Computed values

La3Ta2N3O4 (I-4m2), -0.75% uniaxial strain along [110] by PW91 -> density of electronic states g(E) within roughly 0.4 eV on either side of the Fermi level 0.262 states/eV per atom